compound & symmetry & functional & lowest optical phonon at the zone centre (negative if imaginary) [cm⁻¹] \\
\hline
YCuSe2 & P21/c & PET-OMat-S+D3(BJ) (machine-learned potential) & 62.27 \\